[HSE06] intermetallic Pd8In2Bi (Cmmm), zinc-for-indium substitution (ZnIn), sublattice concentration 1/6: density of states within about 0.4 eV of the Fermi level = 0.258 states/eV per atom
[HSE06] intermetallic AgAl4 (C2/m), silicon-for-aluminum substitution (SiAl), sublattice concentration 1/24: density of states within about 0.4 eV of the Fermi level = 0.308 states/eV per atom